- HgCd5S6 (Cm), (001) biaxial strain, ε = +0.5%: PET-OMat-S+D3(BJ) (machine-learned potential) energy relative to the unstrained cell 0.366 meV/atom, mean in-plane stress, positive in tension 0.464 GPa
- ordered GaP0.5As0.5 (P3m1), (0001) biaxial strain, ε = -3%: GFN1-xTB (tight binding) energy relative to the unstrained cell 20.09 meV/atom, mean in-plane stress, positive in tension -4.858 GPa
- SnGe3Si8 (P3m1), +1.2% biaxial strain in the (0001) plane: DFT (PBEsol) energy relative to the unstrained cell 3.349 meV/atom, mean in-plane stress, positive in tension 2.052 GPa
- Ba2MnMoO6 (Fm-3m), +3% biaxial strain in the (001) plane: MACE-MPA-0+D3(BJ) (machine-learned potential) energy relative to the unstrained cell 12.82 meV/atom, mean in-plane stress, positive in tension 4.765 GPa
- magnesium silicon nitride (R3m), under biaxial strain of +3% in the (0001) plane, other dimensions fixed: PET-OMat-S+D3(BJ) (machine-learned potential) energy relative to the unstrained cell 23.26 meV/atom, mean in-plane stress, positive in tension 10.71 GPa
- Zn2LiNa3S4 (Imm2), +2.4% strain along [100], no Poisson relaxation: MACE-MPA-0 (machine-learned potential) energy relative to the unstrained cell 2.736 meV/atom, uniaxial stress, positive in tension 1.679 GPa
- Ga4AlAs5 (Imm2), +2.25% uniaxial strain along [010]: GFN1-xTB (tight binding) energy relative to the unstrained cell 2.680 meV/atom, uniaxial stress, positive in tension 1.610 GPa
- Se (P3121), +2% biaxial strain in the (0001) plane: PBE+D3(BJ) energy relative to the unstrained cell 1.520 meV/atom, mean in-plane stress, positive in tension 0.535 GPa
- ordered Si0.5Sn0.5 (P3m1), (0001) biaxial strain, ε = -1.5%: MACE-MPA-0 (machine-learned potential) energy relative to the unstrained cell 3.513 meV/atom, mean in-plane stress, positive in tension -1.367 GPa
- Nb2CaBaO6 (P4/mmm), (001) biaxial strain, ε = -1.5%: DFT (PBEsol) energy relative to the unstrained cell 7.796 meV/atom, mean in-plane stress, positive in tension -6.408 GPa
- TiSn2S4Se2 (P-3m1), +1.6% biaxial strain in the (0001) plane, other dimensions held: PET-MAD-S 1.6+D3(BJ) (machine-learned potential) energy relative to the unstrained cell 5.662 meV/atom, mean in-plane stress, positive in tension 2.404 GPa
- ordered Sn0.3125Ge0.6875 (Pm), (001) biaxial strain, ε = +1.6%: GFN1-xTB (tight binding) energy relative to the unstrained cell 4.016 meV/atom, mean in-plane stress, positive in tension 1.484 GPa
- NbTa2Si6 (C222), (001) biaxial strain, ε = +0.8%: PET-OMAD-S (machine-learned potential) energy relative to the unstrained cell 1.907 meV/atom, mean in-plane stress, positive in tension 2.625 GPa
- SiO2 (Ama2), -2% biaxial strain in the (100) plane: Vashishta (force field) energy relative to the unstrained cell 2.340 meV/atom, mean in-plane stress, positive in tension -1.304 GPa
- O3-ScNaO2, under biaxial strain of +4.5% in the (0001) plane, other dimensions fixed: PET-OMat-S (machine-learned potential) energy relative to the unstrained cell 44.75 meV/atom, mean in-plane stress, positive in tension 12.06 GPa
- CuS (P42/mmc), -1.5% uniaxial strain along [110]: MACE-MPA-0 (machine-learned potential) energy relative to the unstrained cell 0.255 meV/atom, uniaxial stress, positive in tension -0.302 GPa
- tetrataenite (FeNi), under uniaxial strain of -1.6% in the [001] direction: EAM (force field) energy relative to the unstrained cell 0.592 meV/atom, uniaxial stress, positive in tension -0.939 GPa
- ordered Ga1.5Al0.5O3 (Cm), +3% strain along [001], no Poisson relaxation: CHGNet 0.3.0 (machine-learned potential) energy relative to the unstrained cell 7.271 meV/atom, uniaxial stress, positive in tension 7.103 GPa
- Al3Ga2InAs6 (Cm), under biaxial strain of -1.5% in the (001) plane, other dimensions fixed: DFT (PBEsol) energy relative to the unstrained cell 6.019 meV/atom, mean in-plane stress, positive in tension -2.730 GPa
- Ba3HfSn2O9 (P4/mmm), -3% biaxial strain in the (001) plane, other dimensions held: DFT (PBE) energy relative to the unstrained cell 32.99 meV/atom, mean in-plane stress, positive in tension -12.68 GPa
- 1T-hafnium(IV) sulfide (P-3m1), (0001) biaxial strain, ε = -1%: DFT-LDA energy relative to the unstrained cell 2.388 meV/atom, mean in-plane stress, positive in tension -1.913 GPa
- Sn3Sr2BaO9 (P4/mmm), (001) biaxial strain, ε = +1.5%: MACE-MPA-0 (machine-learned potential) energy relative to the unstrained cell 5.618 meV/atom, mean in-plane stress, positive in tension 4.103 GPa
- ordered K0.5Rb0.5Au (Fm-3m), (001) biaxial strain, ε = -1.6%: DFT (PBE) energy relative to the unstrained cell 1.517 meV/atom, mean in-plane stress, positive in tension -0.384 GPa
- ordered In0.75Al0.25As (R3m), (0001) biaxial strain, ε = -0.8%: PBE+D3(BJ) energy relative to the unstrained cell 1.275 meV/atom, mean in-plane stress, positive in tension -0.964 GPa